DFT results

Calculations on Mg1 O6 Pb2 Te1 (space group C2/m) with r²SCAN yield a theoretical density of 8.61 g/cm3, an energy relative to the most stable decomposition products of 2 meV atom⁻¹ and an E$_{coh}$ per atom of 4.28 eV per atom.
Calculations on CaZnAl (space group Pnma) with r²SCAN yield a theoretical density of 3.42 g/cm3, an energy relative to the most stable decomposition products of 0 meV atom⁻¹, an E$_{coh}$ per atom of 2.72 eV per atom and a total DOS at the Fermi energy of 0.46 per eV per atom.
With r²SCAN+rVV10, we obtain for Cu3 I3 Pt1 Te2 (space group P3m1) a B of 33 GPa, a shear modulus μ of 16 GPa and a Young's modulus E of 41 GPa.
With r²SCAN+U, we obtain for F10 Mn3 Ni2 (space group C2/m) a calculated band-gap energy of 3.7 eV.
Calculations on vanadium diarsenide (space group Immm) with r²SCAN+rVV10 yield a volume of 16 A^3/atom.
With PBE, we obtain for rock-salt titanium carbide (space group Fm-3m) a theoretical density of 4.89 g/cm3, an energy relative to the most stable decomposition products of -32 meV atom⁻¹, an E$_{coh}$ per atom of 7.40 eV per atom and a total DOS at the Fermi energy of 0.14 per eV per atom. As measured, TiC (Fm-3m) has a density of 4.93 g/cm³ (cubic, 293 K) and a cohesive energy of 328 kcal/mol.
Calculations on Ga1 Mg2 Y1 (space group Cmcm) with r²SCAN yield a net magnetization of 0.0 μB per atom.
With r²SCAN, we obtain for actinium iodide (space group P6$_{3}$/m) a theoretical density of 5.84 g/cm3 and an energy relative to the most stable decomposition products of -304 meV atom⁻¹.
Calculations on Be1 H3 Li1 (space group R-3) with r²SCAN yield an ε$_{elec}$ from r2SCAN of 3.04.
Calculations on Cs2 Na1 Ta1 Te4 (space group I-4) with r²SCAN+rVV10 yield a net magnetization of 0.0 μB per atom.
Calculations on I3 Mo1 O1 (space group P4$_{2}$/mnm) with r²SCAN+rVV10 yield a volume of 29 A^3/atom.
With derived from the RPA on formation and cohesion (on PBEsol's orbitals), we obtain for Bi1 K1 Na2 (space group Fm-3m) a formation energy per sodium atom in the random phase approximation of -0.98 eV.